Computed values

Experiment gives Cu2ZnSnSe4 (I-4) at ambient pressure a band gap of 1.05 eV (single crystal, electrolyte electroreflectance). We ran evGW0@r²SCAN on kesterite Cu2ZnSnSe4 (at 3 GPa) and found that its calculated minimum direct band gap is 0.361 eV.

When KClF2 (space group R-3m) is calculated with DD-RSH-CAM, the calculated minimum direct band gap is 9.268 eV.

When ScZn3AlO6 (space group #160) is calculated with GW (G0W0 from PBEsol), the calculated minimum direct band gap is 3.922 eV.

When Au2Al2SeS3 (space group #8) (on the lattice of Au2Ga2SeS3) is calculated with DD-PBE0, the calculated minimum direct band gap is 3.489 eV.

When Mg2Pb3S5 (space group #166) (+2% uniaxial strain along [1-100]) is calculated with rev-vdW-DF2, the calculated minimum direct band gap is 0.870 eV.

When AuPS2 (space group #8) is calculated with HSE06+D3, the calculated minimum direct band gap is 1.265 eV.

When Ag2HgGeS3Te (space group #8) (+1.5% biaxial strain in the (001) plane) is calculated with hybrid DFT (HSE06), the calculated minimum direct band gap is 0.878 eV, the strain energy per atom is 1.788 meV/atom and the ⟨σ_∥⟩ (tension positive) is 0.726 GPa.

We ran optB88-vdW on Al3P2As (space group Imm2) (+1.5% biaxial strain in the (100) plane) and found that its calculated minimum direct band gap is 1.595 eV.

When AuInS2 (space group #166) (-1% uniaxial strain along [0001]) is calculated with ωB97X, the calculated minimum direct band gap is 6.643 eV.

We ran vdW-DF-cx on In2AlN3 (space group #156) and found that its calculated minimum direct band gap is 0.352 eV.

We ran hybrid DFT (HSE06) on Ba4N2HCl (space group #166) (on the lattice of Sr4N2HCl) and found that its calculated minimum direct band gap is 1.465 eV.

When GaAlAsSb (space group #25) (-1.6% biaxial strain in the (001) plane) is calculated with hybrid DFT (HSE06), the calculated minimum direct band gap is 1.038 eV.

When Zr3GeO8 (space group C2/m) is calculated with TASK, the calculated minimum direct band gap is 3.621 eV.

We ran DFT (LDA) on Li2ZnSiSe4 (space group #82) (on the lattice of Li2CdSiSe4) and found that its calculated minimum direct band gap is 2.464 eV.

We ran evGW@r²SCAN on TlInSeCl6 (space group #82) (-1.6% uniaxial strain along [001]) and found that its calculated minimum direct band gap is 4.622 eV.

When NaTlFe2Se4 (space group #5) (on the lattice of NaTlFe2S4) is calculated with DFT (r2SCAN) (remark: doubtful: it relaxed to a cell whose proportions differ from the given one's by over 8%), the calculated minimum direct band gap is 0.950 eV.

When SrV2O6 (space group C2/m) (on the lattice of CaV2O6) is calculated with DFT (r2SCAN), the calculated minimum direct band gap is 3.387 eV.

When In2TeS (space group #31) (+1% uniaxial strain along [001]) is calculated with hybrid DFT (HSE06), the calculated minimum direct band gap is 1.933 eV.

When Fe4HfSi3 (space group #123) is calculated with HISS (remark: doubtful), the calculated minimum direct band gap is 1.226 eV.

We ran hybrid DFT (HSE06) on SrZrSO6 (space group P312) and found that its calculated minimum direct band gap is 4.061 eV.

Experimentally, unstrained BeO (P63mc) has a band gap of 10.6 eV. When wurtzite BeO (space group P63mc) (+1.2% uniaxial strain along [1-100]) is calculated with hybrid DFT (HSE06), the calculated minimum direct band gap is 9.430 eV.

We ran TASK on orthorhombic CsPbBr3 (+1.6% uniaxial strain along [010]) and found that its calculated minimum direct band gap is 4.480 eV.

We ran AM05 on InGaAl2O6 (space group #148) (-1% uniaxial strain along [0001]) and found that its calculated minimum direct band gap is 3.522 eV.

We ran hybrid DFT (HSE06) on AlBN2 (space group #156) (+1% biaxial strain in the (0001) plane, other dimensions held) and found that its calculated minimum direct band gap is 6.344 eV.